Calculated properties

r²SCAN shifted to the HSE06 gap run on ZnK2O2 (space group Ibam, no. 72) finished: onset of direct absorption at 1 per μm = 3.79 eV, computed onset above band gap = 0.08 eV, onset of direct absorption at 10 per μm = 4.62 eV, direct absorption at 589 nm = 0.00 per μm, efficiency of an ideal solar cell 0.5 μm thick by direct absorption = 0.3 %
r²SCAN+U+rVV10 run on Pa6CoBr15 (space group Im-3m, no. 229) finished: electrons per atom (filled shells, Co 3d) = 7.7, band centre from the valence band top (filled shells, Co 3d) = -2.62 eV, electrons per atom (filled shells, Pa 6d) = 2.4, electrons per atom (filled shells, Pa 5f) = 1.7, band centre from the valence band top (filled shells, Pa 5f) = -1.11 eV, electrons per atom (filled shells, Br 4p) = 5.2
r²SCAN+rVV10 run on Nd2(C3H2O6)3·6H2O (space group R32, no. 155) finished: distance to the next valence band = 0.00 eV
r2SCAN meta-GGA run on InIr4Sr2Ge3 (space group P-4m2, no. 115) finished: quadrupole coupling size (In) = 88.3 MHz, highest NQR line (In) = 14.7 MHz
r2SCAN meta-GGA run on PdCaBaO3 (space group C2/m, no. 12) finished: energy of formation = -2.25 eV/atom
r2SCAN meta-GGA run on AuPd7Ge2 (space group I4/mmm, no. 139) finished: electrons per atom (filled shells, Pd 4d) = 9.3, band centre from the Fermi level (filled shells, Pd 4d) = -2.95 eV, electrons per atom (filled shells, Au 5d) = 9.7, band centre from the Fermi level (filled shells, Au 5d) = -3.98 eV, electrons per atom (filled shells, Ge 4s) = 1.4, band centre from the Fermi level (filled shells, Ge 4s) = -9.58 eV
r²SCAN+rVV10 run on C6H11I3N2 (space group P-1, no. 2) finished: computed least direct gap = 1.74 eV, computed band gap with spin-orbit coupling = 1.53 eV
r2SCAN meta-GGA run on ordered Hf0.5Zr0.5Au3 (space group Pmm2, no. 25) finished: energy of formation = -0.53 eV/atom
r2SCAN meta-GGA run on AmCs4O6 (space group R-3c, no. 167) finished: magnetisation = 0.044 T
r2SCAN meta-GGA run on ZnAu2La5 (space group I4/mcm, no. 140) finished: resistivity times mean free path along worst axis = 28.1 ×10⁻¹⁶ Ω m², spin polarisation of current = -14 %
r2SCAN meta-GGA run on Mg6CuGa (space group I4/mmm) finished: resistivity times mean free path along worst axis = 10.9 ×10⁻¹⁶ Ω m²
r2SCAN meta-GGA run on YRh5As2 (space group Immm) finished: volume = 16.2 Å³/atom